DFT results

Within r2SCAN+rVV10, triclinic C₁₈H₂₀Cu₂I₂N₂O₄S₂ (space group #2) is found to have a formation energy from the elements of -0.2 eV/atom.
A substitutionally disordered alloy of BSb₀.₀₃₆N₀.₉₆₄ (space group #11) was studied in r2SCAN+rVV10 (remark: The cell didn't keep the structure that is given, since its atoms moved up to 2.7 Å from their sites and it was strained by 63%, so its values are those of a distorted form), where its formation energy from the elements equals -1.3 eV/atom.
Within r2SCAN+rVV10, monoclinic Cu₂MoO₄(SeO₃) (space group #14) is found to have a formation energy from the elements of -1.3 eV/atom.
cubic YMn₇O₁₂ (space group #204) was studied in r2SCAN, where its formation energy from the elements equals -2.3 eV/atom.
Within r2SCAN+U, cavoite (CaV₃O₇) is found to have a formation energy from the elements of -2.7 eV/atom.
Within r2SCAN+rVV10, a random alloy of Hf0.857Pt0.143Se2 (space group P-3m1) is found to have a formation energy from the elements of -1.4 eV/atom.
A random alloy of Nb0.25W0.75S2 (space group R3m) was studied in r2SCAN+rVV10, where its formation energy from the elements equals -1.0 eV/atom.
A substitutionally disordered alloy of Gd₂Ti₁.₅Sn₀.₅O₇ (space group #227) was studied in r2SCAN, where its formation energy from the elements equals -3.4 eV/atom.
AgPtF5 (space group C2/c) was studied in r2SCAN, where its formation energy from the elements equals -1.5 eV/atom.
Within r2SCAN, a random alloy of Cu2ZnGe0.625Sn0.375S4 (space group I-42m) is found to have a formation energy from the elements of -0.6 eV/atom.
A substitutionally disordered alloy of Zr₀.₇₆₇Sc₀.₂₃₃Si (space group #63) was studied in r2SCAN, where its formation energy from the elements equals -0.9 eV/atom.
Within r2SCAN, a random alloy of Ag2.25Cu0.75PS4 (space group Pmn21) is found to have a formation energy from the elements of -0.3 eV/atom.